Calculated properties

Compound  System  Theory  Isotropic ¹⁴N hfcc [MHz]  Axial part b of the ¹⁴N hyperfine interaction (A∥ = a_iso + 2b) [MHz]  ¹⁴N quadrupole coupling constant e²qQ/h [MHz]  Integrated spin magnetization in the atom's Voronoi volume [electrons]
β-silicon nitride  Zn at the Si position (Zn_{Si}), charge -1, spin 1/2, about Cs symmetry, nucleus: N with 2 Si at 1.74 Å and 1 Zn at 1.99 Å, with the most spin  DD-PBE0 on HSE06 geometries  26.0  36.3  4.56  0.744